| Formula | Space group | Case | Method | Remark | Average DOS within approximately ±0.2 eV of the Fermi level [states/eV per atom] |
|---|---|---|---|---|---|
| titanium cobalt nickel silicide TiCoNiSi6 | P3m1 | - | DFT (PBE) | - | 0.260 |
| 2H-gold | - | +1% biaxial strain in (11-20), no Poisson relaxation | PBEsol+D3 | doubtful | 0.317 |
| selenium (Se) | C2/m | under an applied pressure of 2 GPa | DFT (PBE) | doubtful | 0.175 |
| AlIn2P2Sb | P3m1 | lattice parameters set to In2AlAs2Sb values | PBEsol+D3(BJ) | doubtful | 0.052 |